formula & symmetry & case & functional & remark & result \\
\hline
amorphous 1:3:6 indium-gallium-zinc oxide & - & O atom (bonded to 2 In and 1 Ga at 1.81 to 2.14 Å), defect-free, melt-quenched sample 8 & r2SCAN & such values missed their lab check; a learned potential made the glass & ¹⁷O quadrupole coupling constant (C_Q) 3.93 MHz; quadrupole asymmetry parameter η 0.29 \\
single O vacancy in the near-interface region of an amorphous SiO2/(010)-oriented β-Ga2O3 structure & - & d = 4.3 Å from interface 1 into a-SiO2, local coordination 2 × Si & HSE06 & one site in one model; a nearby site is lower; a lower state of another sort isn't counted; not converged with the cell's size; this method missed its lab check; includes rebonding & configuration coordinate displacement ΔQ for the +2/0 transition 19.5 amu^½ Å \\
freestanding (001)-oriented monoclinic Hf0.5Zr0.5O2 (P21/c) thin film with a thickness of 6 cation layers & - & Hf/Zr planar ordering, 2×1 surface supercell, bare, 2 Gd_Hf and 1 V_O per 53 Å² cell, dopants in the central layers & LDA on r2SCAN+rVV10 geometries & not checked against measurements & solution energy relative to bixbyite Gd2O3 and monoclinic HfO2 0.445 eV per Gd \\
wurtzite GaN & - & (Be_Ga + P_N) complex, most stable configuration of each charge state & HSE06 & not checked against measurements & thermodynamic transition level ε(0/-1) relative to the valence band maximum at a hydrostatic volumetric strain of -1.5% 1.188 eV; thermodynamic transition level ε(0/-1) relative to the valence band maximum at a hydrostatic volumetric strain of +1.5% 1.151 eV; thermodynamic transition level ε(0/-1) relative to the valence band maximum under -2% biaxial strain in the (001) plane 1.203 eV; thermodynamic transition level ε(0/-1) relative to the valence band maximum under +2% biaxial strain in the (001) plane 1.029 eV; ε(0/-1) − E_VBM for the lowest-energy orientation under [100] uniaxial stress at -1% strain 1.125 eV; ε(0/-1) − E_VBM for the lowest-energy orientation under [100] uniaxial stress at +1% strain 1.130 eV \\
InGaZnO4 & P2/m & N on O's site next to N on O's site, Ga and Zn ordered in rows, charge -1, spin 1/2, on the O site with 2 Ga and 2 Zn at a mean 2.03 Å and the O site with 2 Ga and 2 Zn at a mean 2.03 Å, about C1 symmetry & HSE06 & - & total spin population on the Ga atoms -0.01 electrons; total spin population on the In atoms 0.00 electrons; total spin population on the N atoms 0.84 electrons; total spin population on the O atoms 0.15 electrons; total spin population on the Zn atoms 0.02 electrons \\
clean AlAs(001)-c(4×4)β & - & reaction AsH2C(CH3)3(g) → AsHC(CH3)3* + H* (dissociative adsorption) at the two atoms of one dimer (bare As and bare As), the dimer is the middle one of its block, 1.28 nm² cell & RPBE//r2SCAN+rVV10 & r2SCAN+rVV10 missed its lab check on barriers & surface reaction barrier from the adsorbed reactant, E_act 1.65 eV; transition state energy with respect to the isolated reactants 1.91 eV; ΔE‡_overall, largest rise from any state to a subsequent one 1.91 eV \\
gaseous PH2(NEtMe) & - & name: (ethylmethylamino)phosphine & binary-encounter-Bethe (BEB) theory on G0W0 levels//ωB97X-D3(BJ) & not checked against measurements & Maxwellian EII rate coefficient at kT_e = 2 eV 4.9e-16 m³/s; Maxwellian EII rate coefficient at kT_e = 3 eV 3.6e-15 m³/s; Maxwellian EII rate coefficient at kT_e = 5 eV 2.2e-14 m³/s; Maxwellian EII rate coefficient at kT_e = 10 eV 1.1e-13 m³/s \\
monoclinic Ga2O3 & - & Pd_Ga center, charge -1, spin 1, on the Ga site with 6 O at a mean 2.00 Å, about Cs symmetry & HSE06 & - & total spin population on the Ga atoms 0.01 electrons; total spin population on the O atoms 0.55 electrons; total spin population on the Pd atoms 1.43 electrons \\
amorphous 3:1:1 indium-gallium-zinc oxide & - & Zn atom (bonded to 5 O; 3.82 Å from the defect) at an O vacancy (charge +2; the missing O was bonded to 2 In and 2 Zn; nearest metals In at 2.0 Å, In at 2.2 Å, Zn at 2.6 Å, Zn at 2.9 Å and Zn at 3.1 Å) & LAK on r2SCAN geometries & such values missed their lab check; a learned potential made the glass; includes a lasting rearrangement of the glass; the sign means little, as η is near 1 & electric quadrupole interaction constant C_Q(⁶⁷Zn) 14.3 MHz \\
hexagonal Ru & P63/mmc, no. 194 & cleavage through a sheet of W on Ru sites in the (0001) plane, W areal density 3.95 nm⁻², i.e. 1 per 4 in-plane primitive cells, uncharged cell, interlayer spacing 2.13 Å at the cut & r2SCAN & - & rigid decohesion energy at an opening of 0.25 Å 0.485 J m⁻²; rigid decohesion energy at an opening of 0.45 Å 1.232 J m⁻²; rigid decohesion energy at an opening of 0.54 Å 1.594 J m⁻²; rigid decohesion energy at an opening of 0.65 Å 2.037 J m⁻²; rigid decohesion energy at an opening of 0.9 Å 2.981 J m⁻²; rigid decohesion energy at an opening of 1.4 Å 4.415 J m⁻² \\
HfZrO4 & Pc & Ta on Hf's site next to interstitial H, net spin 0 μB at charge -2 and 1 μB at charge -3 & DD-r2SCAN & the host also self-traps holes; such values missed their lab check & emission FWHM at 0 K for hole capture in charge state -3 0.48 eV \\
monoclinic HfO2 & P21/c, no. 14 & (Ca_Hf + Nb_Hf) complex, charge 0, spin 1/2, about C1 symmetry, nucleus: Hf with 7 O at 2.04 to 2.20 Å, 2.09 Å from the atom with the most spin & PBEsol on HSE06 geometries & this charge is never the stable one & net spin within the atom's Voronoi cell -0.014 electrons \\